Relaxed structures from a DFT study of the etch step *ZrCl3 + *O + HCl(g) → *ZrCl3-Cl + *O-H (HCl splitting its H-Cl bond; once the site has reacted with 3 HCl) on bare monoclinic ZrO2(001)

They can include metastable forms, forms that only their symmetry keeps from distorting, and reference structures, such as a clean host or a free molecule. Many lattices were held, and may come from another functional. Learned potentials proposed many of the starting structures, and made any amorphous part.

A slab (3 Cl, 3 H, 64 O and 32 Zr atoms), relaxed in r2SCAN+rVV10 with the first 24 atoms held:
102
Lattice="10.2553 0 0 0 10.4642 0 0 0 27.5" pbc="T T F"
O 4.068 3.734 6
O 9.196 3.734 6
O 4.068 8.966 6
O 9.196 8.966 6
O 1.314 1.067 6.239
O 6.441 1.067 6.239
O 1.314 6.299 6.239
O 6.441 6.299 6.239
Zr 2.827 5.001 6.896
Zr 7.954 5.001 6.896
Zr 2.827 10.233 6.896
Zr 7.954 10.233 6.896
Zr 0.121 2.426 7.085
Zr 5.249 2.426 7.085
Zr 0.121 7.658 7.085
Zr 5.249 7.658 7.085
O 1.55 3.726 7.686
O 6.678 3.726 7.686
O 1.55 8.959 7.686
O 6.678 8.959 7.686
O 3.697 1.302 7.989
O 8.825 1.302 7.989
O 3.697 6.534 7.989
O 8.825 6.534 7.989
O 3.953 3.997 8.608
O 9.088 3.992 8.582
O 3.959 9.228 8.608
O 9.071 9.219 8.617
O 0.937 1.573 8.955
O 6.059 1.577 8.97
O 0.935 6.81 8.979
O 6.051 6.823 8.976
Zr 2.505 2.826 9.494
Zr 7.631 2.834 9.49
Zr 2.499 8.075 9.501
Zr 7.607 8.076 9.518
Zr 4.816 0.234 9.828
Zr 9.936 0.238 9.801
Zr 4.798 5.476 9.824
Zr 9.933 5.46 9.807
O 1.217 4.154 10.344
O 6.358 4.192 10.32
O 1.217 9.398 10.344
O 6.354 9.406 10.39
O 3.283 1.329 10.733
O 8.389 1.305 10.727
O 8.387 6.554 10.748
O 3.263 6.578 10.762
O 8.768 3.887 11.148
O 3.624 3.907 11.225
O 3.607 9.135 11.221
O 8.725 9.122 11.268
O 0.553 1.057 11.602
O 5.678 1.072 11.657
O 0.489 6.248 11.683
O 5.652 6.306 11.656
Zr 7.233 4.993 12.11
Zr 2.063 10.218 12.149
Zr 2.044 4.928 12.173
Zr 7.234 10.276 12.185
Zr 4.43 2.444 12.498
Zr 9.622 2.464 12.457
Zr 4.356 7.617 12.497
Zr 9.497 7.617 12.515
O 6 3.666 12.991
O 0.786 8.899 13.03
O 0.873 3.641 13.068
O 5.817 9.077 13.108
O 2.938 1.248 13.362
O 8.115 1.346 13.381
O 2.821 6.428 13.418
O 7.91 6.542 13.409
O 8.404 3.994 13.738
O 3.187 9.055 13.868
O 3.269 3.822 13.954
O 8.318 9.215 14.002
O 0.305 1.476 14.244
O 5.351 1.61 14.346
O 5.194 6.807 14.314
O 0.041 6.792 14.363
Zr 7.003 2.766 14.799
Zr 1.68 7.874 14.793
Zr 6.744 8.029 14.853
Zr 4.364 10.429 14.905
Zr 2.004 2.345 15.023
Zr 9.223 0.298 15.132
Zr 3.924 5.421 15.115
Zr 8.862 5.511 15.132
O 5.873 4.492 15.527
O 2.942 0.841 15.909
O 7.728 1.23 15.9
O 0.492 9.266 15.866
O 5.644 9.297 15.881
O 2.855 6.851 15.993
Cl 0.752 4.533 16.062
O 7.802 6.852 16.064
O 8.145 3.871 16.337
H 6.182 4.613 16.438
H 0.877 9.723 16.635
H 8.744 3.296 16.839
Cl 3.494 3.636 16.961
Cl 0.26 1.473 17.146

A slab (4 Cl, 4 H, 64 O and 32 Zr atoms), relaxed in r2SCAN+rVV10 with the first 24 atoms held:
104
Lattice="10.2553 0 0 0 10.4642 0 0 0 27.5" pbc="T T F"
O 4.068 3.734 6
O 9.196 3.734 6
O 4.068 8.966 6
O 9.196 8.966 6
O 1.314 1.067 6.239
O 6.441 1.067 6.239
O 1.314 6.299 6.239
O 6.441 6.299 6.239
Zr 2.827 5.001 6.896
Zr 7.954 5.001 6.896
Zr 2.827 10.233 6.896
Zr 7.954 10.233 6.896
Zr 0.121 2.426 7.085
Zr 5.249 2.426 7.085
Zr 0.121 7.658 7.085
Zr 5.249 7.658 7.085
O 1.55 3.726 7.686
O 6.678 3.726 7.686
O 1.55 8.959 7.686
O 6.678 8.959 7.686
O 3.697 1.302 7.989
O 8.825 1.302 7.989
O 3.697 6.534 7.989
O 8.825 6.534 7.989
O 3.944 3.993 8.622
O 9.096 3.995 8.573
O 3.955 9.229 8.609
O 9.086 9.217 8.6
O 0.944 1.572 8.948
O 6.051 1.591 8.976
O 0.93 6.815 8.982
O 6.043 6.832 8.992
Zr 2.493 2.833 9.52
Zr 7.633 2.84 9.473
Zr 2.498 8.071 9.503
Zr 7.626 8.073 9.506
Zr 4.81 0.238 9.822
Zr 9.949 0.229 9.794
Zr 4.801 5.467 9.828
Zr 9.932 5.461 9.813
O 6.371 4.2 10.304
O 6.386 9.445 10.325
O 1.221 4.166 10.367
O 1.226 9.4 10.354
O 8.407 1.321 10.723
O 8.379 6.548 10.749
O 3.268 1.32 10.772
O 3.242 6.551 10.757
O 8.769 3.897 11.122
O 3.605 9.119 11.226
O 8.756 9.119 11.237
O 3.621 3.89 11.259
O 0.573 1.086 11.573
O 5.645 1.032 11.664
O 5.609 6.245 11.689
O 0.487 6.251 11.689
Zr 7.236 4.998 12.103
Zr 2.087 4.994 12.186
Zr 2.087 10.241 12.151
Zr 7.225 10.236 12.152
Zr 9.552 2.435 12.394
Zr 4.436 2.408 12.542
Zr 4.345 7.608 12.507
Zr 9.532 7.639 12.538
O 6.016 3.619 12.952
O 5.932 8.89 12.954
O 0.868 3.634 13.084
O 0.809 8.95 13.053
O 8.057 1.343 13.343
O 2.788 6.521 13.398
O 7.934 6.539 13.404
O 2.87 1.282 13.476
O 8.419 3.998 13.708
O 3.248 9.173 13.905
O 8.32 9.216 13.926
O 3.24 3.918 13.98
O 0.217 1.44 14.126
O 5.349 1.561 14.333
O 0.077 6.824 14.383
O 5.157 6.834 14.387
Zr 1.74 2.582 14.765
Zr 6.998 2.769 14.77
Zr 6.751 8.032 14.797
Zr 1.691 8.019 14.887
Zr 4.244 0.067 15.125
Zr 9.15 0.285 15.088
Zr 8.899 5.543 15.116
Zr 3.918 5.46 15.224
O 5.843 4.388 15.487
O 5.772 9.477 15.715
O 7.733 1.264 15.911
O 0.156 9.188 15.896
O 3.246 1.783 16.028
O 2.702 6.814 15.967
O 7.809 6.859 16.024
Cl 0.873 4.556 16.153
O 8.208 3.891 16.284
H 6.04 4.494 16.433
H 0.541 9.523 16.723
H 8.766 3.31 16.82
Cl 0.365 1.526 16.982
H 2.985 1.711 16.956
Cl 2.9 9.507 17.002
Cl 3.94 4.661 17.572

A slab (4 Cl, 4 H, 64 O and 32 Zr atoms), relaxed in r2SCAN+rVV10 with the first 24 atoms held:
104
Lattice="10.2553 0 0 0 10.4642 0 0 0 27.5" pbc="T T F"
O 4.068 3.734 6
O 9.196 3.734 6
O 4.068 8.966 6
O 9.196 8.966 6
O 1.314 1.067 6.239
O 6.441 1.067 6.239
O 1.314 6.299 6.239
O 6.441 6.299 6.239
Zr 2.827 5.001 6.896
Zr 7.954 5.001 6.896
Zr 2.827 10.233 6.896
Zr 7.954 10.233 6.896
Zr 0.121 2.426 7.085
Zr 5.249 2.426 7.085
Zr 0.121 7.658 7.085
Zr 5.249 7.658 7.085
O 1.55 3.726 7.686
O 6.678 3.726 7.686
O 1.55 8.959 7.686
O 6.678 8.959 7.686
O 3.697 1.302 7.989
O 8.825 1.302 7.989
O 3.697 6.534 7.989
O 8.825 6.534 7.989
O 3.944 3.996 8.63
O 9.087 3.995 8.587
O 3.956 9.224 8.608
O 9.075 9.216 8.61
O 0.945 1.571 8.937
O 6.065 1.577 8.955
O 0.933 6.81 8.983
O 6.05 6.82 8.984
Zr 2.491 2.829 9.51
Zr 7.626 2.838 9.487
Zr 2.496 8.075 9.507
Zr 7.61 8.079 9.515
Zr 4.813 0.242 9.809
Zr 9.943 0.239 9.788
Zr 4.798 5.477 9.836
Zr 9.928 5.466 9.813
O 6.345 4.177 10.337
O 1.22 9.402 10.344
O 1.209 4.157 10.364
O 6.356 9.419 10.363
O 3.288 1.332 10.73
O 8.408 1.321 10.715
O 3.257 6.575 10.769
O 8.386 6.563 10.756
O 8.762 3.9 11.154
O 3.603 9.134 11.235
O 3.61 3.914 11.281
O 8.724 9.13 11.259
O 0.579 1.09 11.552
O 5.685 1.082 11.618
O 0.486 6.251 11.69
O 5.64 6.288 11.673
Zr 7.22 4.975 12.134
Zr 2.036 4.953 12.193
Zr 2.066 10.237 12.151
Zr 7.215 10.269 12.17
Zr 9.601 2.446 12.424
Zr 4.454 2.43 12.509
Zr 4.361 7.618 12.508
Zr 9.475 7.621 12.52
O 6.009 3.648 13.027
O 0.772 8.924 13.024
O 0.902 3.609 13.096
O 5.869 8.998 13.057
O 8.127 1.318 13.344
O 2.946 1.269 13.365
O 2.815 6.448 13.434
O 7.917 6.509 13.416
O 8.412 3.959 13.758
O 3.199 9.129 13.903
O 8.331 9.163 13.981
O 0.328 1.384 14.126
O 3.3 3.827 14.113
O 5.425 1.516 14.262
O 5.196 6.798 14.336
O 0.048 6.779 14.358
Zr 1.688 7.897 14.768
Zr 1.882 2.407 14.919
Zr 7.007 2.733 14.854
Zr 6.732 8.033 14.859
Zr 4.316 0.062 15.01
Zr 9.265 0.23 15.065
Zr 8.886 5.501 15.134
Zr 3.936 5.476 15.214
O 5.864 4.444 15.544
O 7.821 1.169 15.854
O 0.505 9.263 15.887
O 5.629 9.313 15.861
O 2.985 1.145 15.956
O 7.815 6.841 16.049
O 2.877 6.997 15.995
Cl 0.901 4.565 16.091
O 8.226 3.859 16.336
H 6.136 4.572 16.467
H 0.836 9.659 16.709
H 8.806 3.279 16.856
Cl 0.272 1.537 17.049
Cl 5.631 1.878 17.484
H 4.722 2.86 17.589
Cl 3.744 4.528 17.558

A slab (4 Cl, 4 H, 64 O and 32 Zr atoms), relaxed in r2SCAN+rVV10 with the first 24 atoms held:
104
Lattice="10.2553 0 0 0 10.4642 0 0 0 27.5" pbc="T T F"
O 4.068 3.734 6
O 9.196 3.734 6
O 4.068 8.966 6
O 9.196 8.966 6
O 1.314 1.067 6.239
O 6.441 1.067 6.239
O 1.314 6.299 6.239
O 6.441 6.299 6.239
Zr 2.827 5.001 6.896
Zr 7.954 5.001 6.896
Zr 2.827 10.233 6.896
Zr 7.954 10.233 6.896
Zr 0.121 2.426 7.085
Zr 5.249 2.426 7.085
Zr 0.121 7.658 7.085
Zr 5.249 7.658 7.085
O 1.55 3.726 7.686
O 6.678 3.726 7.686
O 1.55 8.959 7.686
O 6.678 8.959 7.686
O 3.697 1.302 7.989
O 8.825 1.302 7.989
O 3.697 6.534 7.989
O 8.825 6.534 7.989
O 3.958 3.993 8.588
O 9.09 3.996 8.579
O 3.958 9.228 8.604
O 9.086 9.226 8.612
O 0.923 1.584 8.988
O 6.044 1.595 8.989
O 0.921 6.824 8.983
O 6.045 6.833 8.991
Zr 2.51 2.83 9.494
Zr 7.638 2.832 9.481
Zr 2.496 8.074 9.497
Zr 7.628 8.072 9.512
Zr 4.816 0.224 9.83
Zr 9.939 0.226 9.829
Zr 4.805 5.457 9.808
Zr 9.92 5.466 9.809
O 1.225 4.179 10.329
O 6.378 4.194 10.306
O 6.4 9.445 10.329
O 1.234 9.414 10.357
O 3.261 1.312 10.749
O 8.383 1.309 10.742
O 3.247 6.548 10.73
O 8.363 6.535 10.754
O 3.626 3.876 11.176
O 8.772 3.882 11.15
O 3.614 9.126 11.209
O 8.774 9.101 11.25
O 0.496 1.018 11.696
O 5.633 1.004 11.703
O 5.604 6.231 11.686
O 0.481 6.257 11.677
Zr 2.086 4.997 12.107
Zr 7.231 4.989 12.111
Zr 2.075 10.219 12.167
Zr 7.271 10.254 12.164
Zr 4.411 2.399 12.491
Zr 9.529 2.452 12.483
Zr 4.389 7.642 12.473
Zr 9.529 7.623 12.565
O 5.964 8.915 12.938
O 5.977 3.618 12.954
O 0.866 3.657 13.052
O 0.85 8.865 13.066
O 2.818 1.327 13.39
O 7.996 1.37 13.379
O 2.827 6.521 13.355
O 7.911 6.55 13.413
O 8.367 4 13.742
O 3.238 3.953 13.778
O 3.248 9.16 13.885
O 8.355 9.254 13.957
O 0.116 1.647 14.374
O 0.066 6.751 14.407
O 5.142 6.943 14.367
O 5.147 1.669 14.465
Zr 1.842 2.688 14.738
Zr 6.904 2.767 14.802
Zr 6.768 8.092 14.801
Zr 1.712 7.909 14.886
Zr 3.941 5.449 15.018
Zr 4.167 0.008 15.148
Zr 8.82 5.531 15.146
Zr 9.137 0.329 15.222
O 5.866 4.578 15.459
O 5.776 9.517 15.711
O 0.264 9.164 15.815
O 2.489 1.068 15.897
O 7.606 1.269 15.913
O 2.609 6.494 15.926
O 7.773 6.892 16.05
Cl 0.55 4.351 16.239
O 8.001 3.895 16.351
H 6.207 4.711 16.357
H 2.036 0.904 16.745
H 0.541 9.424 16.711
Cl 3.46 3.612 16.767
H 8.561 3.326 16.898
Cl 3.092 9.045 17.018
Cl 10.119 1.014 17.505
